DFT results

With RPBE ΔSCF on r2SCAN+rVV10 geometries, we obtain for an S atom (in SH; bonded to H, and to Si of the surface) of reacted H2S (split into SH (on Si) and H (on Si)) on bare (010) surface of NiSi (space group Pnma, b < a and b < c) (adsorption density 0.89 nm⁻²) (remark: not checked against measurements; the thin slab distorts; the surface is metastable, as it has a lower form; other products may be lower) a ΔBE(S 2p3/2) vs. S bonded to 2 H in gas-phase H2S, after adding the work function Φ of the adsorbate-free surface of -3.57 eV.

Calculations on a Sb_Al center in YAG (YAG) [Ia-3d] (lattice site of multiplicity 16 and Wyckoff letter a, bonded to 6 O, bond lengths averaging 1.92 Å) with G0W0 from r2SCAN + r2SCAN relaxation energies (remark: the host's gap may be too narrow; not converged with the cell's size; not checked against measurements) yield an E(+2/0) - E_VBM of 4.69 eV.

Calculations on the elementary step Mo(HN(CH3)2)(NH)* → Mo(NH)* + HN(CH3)2* over β-Mo2N(001) with mixed Mo/N termination with rev-vdW-DF2 yield a length of the breaking Mo-N bond in the transition state of 2.69 Å, an absolute value of the transition-state imaginary frequency, frozen slab of 134 cm-1, a q_ads(TS), net Bader charge of -0.22 e and a ΔZPE‡ (forward) of -0.06 eV.

With ωB97M-V//r2SCAN+rVV10, we obtain for the reaction O-H* + RuCpEt(CO)2 → O-RuEt(CO)2* + CpH (RuCpEt(CO)2 = dicarbonyl(cyclopentadienyl)(ethyl)ruthenium) on amorphous TiO2 with 4.1 OH per nm² (1.46 nm² cell) (remark: not checked against measurements; one patch of a glass that a learned potential made) an energy of the adsorbed products relative to the separated reactants of -0.09 eV, an E(separated products) − E(separated reactants) of 1.14 eV, a reaction energy from the separated reactants to the separated products, with the surface annealed of 0.77 eV and an E_des of the gaseous product of 1.23 eV.